{"formula": "TaTiAl8", "sg": "P2/m", "xc": "DFT (PBEsol)", "remark": "doubtful: it includes the strain energy of another functional's geometry", "formation energy referenced to the R-3m phases of TiAl₄ and TaAl₄ [meV per atom]": -2.712}